| formula | symmetry | case | method | remark | result |
|---|---|---|---|---|---|
| isolated S⁰–Ni⁰ atom pair | - | lowest electronic state found, relative to the separate atoms | scalar-relativistic Hartree-Fock | not checked against measurements | potential energy of interaction with the atoms 1.1 Å apart 37.71 eV; potential energy of interaction with the atoms 1.2 Å apart 24.94 eV; potential energy of interaction with the atoms 1.3 Å apart 16.32 eV; potential energy of interaction with the atoms 1.4 Å apart 10.54 eV; potential energy of interaction with the atoms 1.5 Å apart 6.601 eV; potential energy of interaction with the atoms 1.6 Å apart 3.934 eV |
| CaF2 | Fm-3m | P on Ca's site, in the growth that favours it most, with chemical potentials relative to the elements of 0 eV for P and -5.93 eV for Ca | r²SCAN with HSE06 band edges | an unsure finite-size correction; not checked against measurements | defect formation energy of the +3 charge state for E_F at the valence band edge -9.45 eV; defect formation energy of the -3 charge state for E_F at the valence band edge 24.70 eV; defect formation energy of the -4 charge state for E_F at the valence band edge 32.42 eV |
| CN_ad → C_ad + N_ad on Co/Si-terminated CoSi(100) | - | - | r²SCAN+rVV10//rev-vdW-DF2 | the same calculation in rev-vdW-DF2 missed its lab check; the slab's lower magnetic state isn't used | activation energy from the adsorbed reactant 2.36 eV |
| hydrogen atom replacing tellurium in a free-standing 2H-MoTe2 monolayer | - | - | hybrid DFT (HSE06) | such sites, shapes and spins missed their lab check | overall spin moment when the charge is -1 2 μB; separation between the H atom and its closest neighbour, Mo, for q = -1 2.06 Å; H Bader charge, charge state -1 -0.43 e |